Computed values

## atomic F adsorbed on Ge(100)-(2×1), with one H on each dimer atom, coverage 0.78 per nm²
r2SCAN+rVV10 results
remark: a bond of the surface opens
net QTAIM charge of the adsorbate: -0.76 e
vacuum level shift upon adsorption: 0.10 eV
absolute Hirshfeld spin moment of the adsorbate: 0.01 Bohr magnetons

## bare W(110), reaction HfCp(NMe2)3 → C11H22HfN3* + H* (by C-H scission; HfCp(NMe2)3 = (cyclopentadienyl)tris(dimethylamido)hafnium) at a full inhibitor layer of hexanethiol (bound by HexSH → C6H13S* + ½ H2; 6.1 per nm²), less one molecule per cell,, 1.48 nm² cell, gas at 10 Pa
transition-state theory on r2SCAN+rVV10 results
remark: not checked against measurements; from a constrained structure, not a true saddle; the inhibitors move aside, over an unknown barrier; the reference layer relaxed to a lower form; with estimated vibrations
kB T² d ln k/dT for the reaction from the adsorbed state at 250 °C: 5.45 eV
log10(A / s⁻¹) for the reaction from the adsorbed state at 250 °C: 8.2
log10 of the first-order rate constant for reaction of the adsorbed species, in s⁻¹, at 250 °C: -44.3
base-10 logarithm of the reactive sticking coefficient, 250 °C: -57.1

## otherwise H-covered Si(111), reaction Si2H6(g) → Si2H5* + H* (dissociative adsorption) at two neighbouring top atoms (bare Si and bare Si), 1.15 nm² cell
transition-state theory on HSE06-D3(BJ)//r2SCAN+rVV10 results
remark: r2SCAN+rVV10 missed its lab check on barriers; the saddle may be that of another motion
log10 of the rate in s⁻¹ per unoccupied site for gas-phase reactant at 1 Torr crossing the barrier at 400 °C: 4.2
log10 of the rate in s⁻¹ per unoccupied site for gas-phase reactant at 1 Torr crossing the barrier at 600 °C: 3.7
log10 of the rate in s⁻¹ per unoccupied site for gas-phase reactant at 1 Torr crossing the barrier at 800 °C: 3.5
log10 of the rate in s⁻¹ per unoccupied site for gas-phase reactant at 1 Torr crossing the barrier at 1000 °C: 3.3
common logarithm of the rate constant in s⁻¹ for the adsorbed reactant to cross the barrier at 400 °C: 11.5
common logarithm of the rate constant in s⁻¹ for the adsorbed reactant to cross the barrier at 600 °C: 11.6

## fluorinated m-HfO2(-111) slab with 18.3 F atoms per nm² of surface, surface Hf atom (bonded to 4 F and 4 O; 2.2 Å below the adsorbate-free surface's top heavy atom) beside intact adsorbed HCOOH, areal coverage of 0.76 per square nanometer
r2SCAN ΔSCF on r2SCAN+rVV10 geometries results
remark: its lab check passed, but had no case like this; the surface is metastable, as it has a lower form; a bond of the surface opens; less sure for a transition metal in a compound
Hf 4f7/2 BE shift from the substrate signal: 0.96 eV
ΔBE_initial(Hf 4f7/2) vs. substrate peak: 0.60 eV
final-state contribution to the Hf 4f7/2 core-level shift relative to the substrate peak: 0.36 eV

## ZrMoGe (space group Pnma, no. 62), r2SCAN cell and atomic positions, with c > a > b
r2SCAN + Boltzmann transport with a constant mean free path results
remark: this method missed its lab check; a component's sign depends on the scattering that is assumed; the bands' parts of the mean Hall coefficient nearly cancel, so unequal scattering could change even its sign
ordinary RH (B ∥ a, B → 0, 295 K): 1.19 ×10⁻¹⁰ m³/C
ordinary low-field Hall coefficient RH for B ∥ b at 295 K (negative for electrons): -2.44 ×10⁻¹⁰ m³/C
ordinary part of the weak-field Hall coefficient at 295 K for H//c (RH < 0 if electron-like): -1.75 ×10⁻¹⁰ m³/C
direction-averaged ordinary low-field Hall coefficient RH at 295 K (negative for electrons): -1.00 ×10⁻¹⁰ m³/C

## gas-phase dissociative ionization e⁻ + GeMe3(StBu) → GeMe3⁺ + StBu + 2 e⁻
PBE0-D3(BJ)//ωB97X-D3(BJ) results
remark: not checked against measurements
thermochemical threshold at 0 K: 9.59 eV

## gaseous ZrF⁻, anion of: zirconium monofluoride
ωB97M-V//ωB97X-D3(BJ) results
spin degeneracy of the electronic ground state: 3

## the gas-phase reaction SnI4 + NH3 → SnI3(NH2) + HI
transition-state theory on CCSD(T)//ωB97M-V results
remark: not checked against measurements; the saddle lies below the separated products; the barrier from the reactants' complex may be much higher
log10 of the reaction frequency per molecule (s⁻¹) in 100 Pa of co-reactant at 200 °C: -5.9
log10 of the reaction frequency per molecule (s⁻¹) in 100 Pa of co-reactant at 300 °C: -4.3
log10 of the reaction frequency per molecule (s⁻¹) in 100 Pa of co-reactant at 400 °C: -3.1

## gas-phase dissociative electron attachment e⁻ + ZrEtCl3 → ZrEtCl2⁻ (rearranged) + Cl
B2GP-PLYP-D3(BJ)//ωB97X-D3(BJ) results
remark: not checked against measurements; a ground state's spin is unsure
thermochemical threshold at 0 K: 4.16 eV

## Dy-doped rutile TiO2 with 2 Dy replacing Ti and 1 O vacancy per 8 formula units, minimum-energy arrangement among those tried, cell and ions relaxed to zero stress, Imm2
r2SCAN+rVV10 results
remark: not checked against measurements
Dy effective coordination number: 5.9
maximum displacement d_max of Dy from its ideal site: 0.16 angstrom
maximum displacement d_max of O from its ideal site: 0.26 angstrom

## an adlayer of NH on Si-terminated ZrSi2(021) (axes c < a < b), 0.92 nm² cell
RPBE//rev-vdW-DF2 results
remark: not checked against measurements; the surface itself rearranges; at best metastable in rev-vdW-DF2; may be far too high, as forms that rebuild the surface were set aside
adlayer formation energy per adsorbate at 17.5/nm², with gaseous NH3 and H2 as reference states: 0.31 eV

## gaseous AlMe(OH), name: hydroxo(methyl)aluminium
r2SCAN-D4//ωB97X-D3(BJ) results
remark: not checked against measurements
ionization energy without geometry relaxation: 7.53 eV
adiabatic ionization potential: 6.74 eV
vertical electron affinity EA_v: 0.63 eV
EA_ad: 0.88 eV
VDE (anion): 1.09 eV

## zinc oxide (ZnO) (space group P63mc, no. 186), 90° Shockley partial on (0001), dislocation with 1/3⟨1-100⟩ Burgers vector on the (0001) slip plane, line parallel to ⟨11-20⟩, core configuration of lowest energy found, periodic dipoles with 15 Å between cores
r²SCAN results
remark: not checked against measurements
min. ΔV_Voronoi/V_bulk, Zn core: -3.0 %
upper limit of the per-atom Voronoi volume change with respect to the perfect crystal, Zn core: 15.7 %

## dissociative ionization of gaseous GeHI2 into GeHI + I⁺ + 2 e⁻ by electron impact
r2SCAN-D4//ωB97X-D3(BJ) results
remark: not checked against measurements
thermochemical threshold at 0 K: 12.03 eV

## monoclinic (P21/c) ZrO2 with Ga on 6.25% of the cation sites and Nb on 6.25% of the cation sites, stress-free, one quasi-random Zr28Ga2Nb2O64 cell
r2SCAN+rVV10 results
mass density: 5.840 g cm⁻³
effective polar-mode frequency: 342 cm-1

## Rh (space group Fm-3m), adsorbed atomic O on the (111) surface, unreconstructed, with the A step (close-packed, with a square microfacet), on the vicinal (557) surface with terraces 13.1 Å wide, one O per 8.0 Å of step, with O in the terrace's middle, in an fcc hollow, bonded to 3 Rh of the terrace
PBEsol results
Δz above the unrelaxed top layer of the terrace: 1.23 angstrom
shortest oxygen-rhodium distance: 1.98 angstrom

## IGZO (InGaZnO4) (space group P2/m, no. 10), pair made of a substitutional F impurity at the O site and a substitutional Li impurity at the Zn site, Ga and Zn ordered in rows, charge +1, spin 1/2, on the O site with 3 In and 1 Zn at a mean 2.12 Å, about Cs symmetry, nucleus: O with 1 Ga at 1.93 Å and 3 In at 2.20 to 2.29 Å, 2.73 Å from the atom with the most spin, mean of 2 alike
PBEsol on HSE06 geometries results
a_iso(¹⁷O): 0.61 MHz
anisotropic ¹⁷O hyperfine coupling constant b (A∥ = a + 2b): -6.14 MHz
CQ(¹⁷O): -1.81 MHz
spin density integrated over the atom's Voronoi cell: 0.036 electrons

## 4H-silicon carbide, pair made of a substitutional As impurity at the Si site and a C vacancy, on a hexagonal Si lattice site and a quasi-cubic C lattice site, total spin moment 0 μB in the +3 charge state and 1 μB in the +2 charge state
DD-r2SCAN results
remark: the pair isn't bound at some charges; such values missed their lab check
E_rel (q = +3, from the q = +2 geometry): 0.53 eV
Huang-Rhys parameter for charge state +3, from the relaxed geometry of charge state +2: 14
effective phonon energy ħΩ in charge state +3, along the +3/+2 configuration coordinate: 33 meV
E_rel (q = +2, from the q = +3 geometry): 0.53 eV
Huang-Rhys parameter for charge state +2, from the relaxed geometry of charge state +3: 14
effective phonon energy ħΩ in charge state +2, along the +3/+2 configuration coordinate: 33 meV

## Ir (space group Fm-3m), under a constant hydrostatic tension of 2 GPa, in shear on (111) along [11-2], other stresses relaxed, stress and strain counted from the hydrostatic state
r²SCAN results
remark: past the first instability in r2SCAN
relative change in shear-plane spacing at 12.2% shear strain: 1.2 %
relative change in shear-plane spacing at 14% shear strain: 1.6 %
relative change in shear-plane spacing at 15% shear strain: 1.9 %
relative change in shear-plane spacing at 17.5% shear strain: 2.6 %

## the gas-phase dissociation TiF2(NMe2)2⁻ → TiF2(NMe2) + NMe2⁻
ωB97M-V//ωB97X-D3(BJ) results
remark: not checked against measurements
E_diss at 0 K: 3.47 eV

## free-standing Hf0.5Zr0.5O2 slab (parent phase: polar orthorhombic Pca21, orientation: (111), cation layers: 3), c as the polar axis, Hf layers alternating with Zr layers, 45 Å² surface cell with 4 H2O added to each side and 1 H⁺ removed from the positive side and placed on the negative side
HSE06 on r2SCAN+rVV10 geometries results
remark: not checked against measurements; some molecules are loosely bound and turn easily; sensitive to the arrangement of H
vacuum-level shift on going from the negatively to the positively polarised face: 0.91 eV
ionization potential change ΔI compared with the bare slab (bulk valence band top to vacuum level, both faces averaged): -1.55 eV

## gaseous ZrI2, name: zirconium diiodide
ωB97M-V//ωB97X-D3(BJ) results
Zr 4d component of the MO emptied upon vertical ionization: 51 %
Zr 5s component of the MO emptied upon vertical ionization: 43 %
hole-orbital RMS radius (vertical ionisation): 1.7 angstrom

## splitting of chemisorbed MoF6 into adsorbed MoF5 and a fluorine adatom on Si-terminated Mo3Si(110)
harmonic transition-state theory on RPBE//rev-vdW-DF2 results
remark: the barrier may be too low, as DFT didn't follow the whole path
log10 kf(200 °C) in s⁻¹: 0.3
log10 kf(300 °C) in s⁻¹: 2.2
log10 kf(400 °C) in s⁻¹: 3.6
log10 of the backward rate constant in site⁻¹ s⁻¹ at 300 °C and unit coverages: -3.0
log10 of the reactive sticking probability at 300 °C: -2.5

## an isolated pair of neutral Ti and Co atoms, lowest electronic state found, the interaction energy over the bare nuclei's repulsion
scalar-relativistic r2SCAN results
remark: not checked against measurements
screening function φ(0.2 Å): 0.257
screening function φ(0.25 Å): 0.196
screening function φ(0.3 Å): 0.150
screening function φ(0.35 Å): 0.118
screening function φ(0.4 Å): 0.0952
screening function φ(0.45 Å): 0.0781